Formula & Case & Functional & Remark & Breaking Co-N bond distance at the TS [angstrom] & Magnitude of the TS imaginary frequency with the slab atoms held fixed [cm⁻¹] & net Bader charge of the adsorbate at the transition state [e] & Zero-point energy correction to the forward activation energy [eV] \\
\hline
reaction Co(iPr-dad)2* → Co(iPr-dad)* + iPr-dad* on Si-terminated CoSi2(111) & iPr-dad: 1,4-diisopropyl-1,4-diazabutadiene & rev-vdW-DF2 & DFT didn't follow the whole path & 2.94 & 70 & 0.35 & -0.07 \\